Calculated properties

r²SCAN run on perovskite KMgF3 (space group Pm-3m), self-trapped electron (remark: no self-trapped carrier was found) finished: self-trapping energy EST = 0.00 eV
r²SCAN run on Al1 Ba1 F1 O4 Sr2 (space group I4/mcm, no. 140), self-trapped electron polaron finished: self-trapping energy EST = 0.17 eV, energy level below the conduction band minimum = 1.22 eV, energy cost of the lattice distortion = 1.05 eV
r2SCAN+rVV10 run on C10H14B2CdCl4N2O4 (space group P-1, no. 2), self-trapped electron polaron finished: self-trapping energy EST = 0.43 eV, energy level below the conduction band minimum = 1.03 eV, energy cost of the lattice distortion = 0.60 eV, hopping barrier = 0.09 eV
r²SCAN run on Bi7 O18 Ta3 (space group P1, no. 1), hole trapped by its own lattice distortion finished: self-trapping energy EST = 0.54 eV, level position above the VBM = 1.33 eV, energy cost of the lattice distortion = 0.79 eV
r²SCAN run on Cd1 S3 Zn2 (space group Cc, no. 9), hole trapped by its own lattice distortion (remark: no self-trapped carrier was found) finished: self-trapping energy EST = 0.00 eV
r2SCAN+rVV10 run on W2SeS3 (space group Pm), self-trapped electron (remark: no self-trapped carrier was found) finished: self-trapping energy EST = 0.00 eV
r²SCAN run on Pa3 Rh3 Sb4 (space group I-43d, no. 220), self-trapped electron polaron (remark: no self-trapped carrier was found) finished: self-trapping energy EST = 0.00 eV
r²SCAN run on Mg1 Se4 Zn3 (space group I-42m, no. 121), hole trapped by its own lattice distortion (remark: no self-trapped carrier was found) finished: self-trapping energy EST = 0.00 eV
r²SCAN run on Cl1 Na3 O1 (space group Pm-3m, no. 221), hole trapped by its own lattice distortion finished: self-trapping energy EST = 0.96 eV, level position above the VBM = 2.20 eV, energy cost of the lattice distortion = 1.24 eV, hopping barrier = 0.15 eV
r²SCAN run on RbNa2TmF6 (space group R3), self-trapped hole finished: self-trapping energy EST = 1.99 eV, level position above the VBM = 4.81 eV, energy cost of the lattice distortion = 2.82 eV
r²SCAN run on tetragonal zircon BiVO4, self-trapped electron polaron finished: self-trapping energy EST = 0.47 eV, energy level below the conduction band minimum = 1.04 eV, energy cost of the lattice distortion = 0.57 eV, hopping barrier = 0.17 eV
r²SCAN run on Ba1 H3 Na1 Pd1 (space group P63/mmc, no. 194), self-trapped electron polaron (remark: no self-trapped carrier was found) finished: self-trapping energy EST = 0.00 eV
r²SCAN run on Mg2 P2 Zn1 (space group P3m1, no. 156), self-trapped electron polaron (remark: no self-trapped carrier was found) finished: self-trapping energy EST = 0.00 eV
r²SCAN run on defect chalcopyrite ZnGa2Se4 (space group I-4), self-trapped electron (remark: no self-trapped carrier was found) finished: self-trapping energy EST = 0.00 eV
r2SCAN+rVV10 run on S2 Si1 (space group P21/c, no. 14), hole trapped by its own lattice distortion finished: self-trapping energy EST = 0.10 eV, level position above the VBM = 0.76 eV, energy cost of the lattice distortion = 0.66 eV
r²SCAN run on Ag1 Ga1 Mg2 S4 (space group I-42m, no. 121), self-trapped electron polaron (remark: no self-trapped carrier was found) finished: self-trapping energy EST = 0.00 eV